Computed values

Al3 B8 Ga1 [Fmmm]
functional: RPA@r2SCAN
excess enthalpy over a mechanical mixture of P6/mmm AlB2 and P6/mmm GaB2: 13.56 meV/atom

Al1 B4 Ga1 [Immm]
functional: OFR2
remark: doubtful: it includes the strain energy of another functional's geometry
excess enthalpy over a mechanical mixture of P6/mmm AlB2 and P6/mmm GaB2: 15.16 meV/atom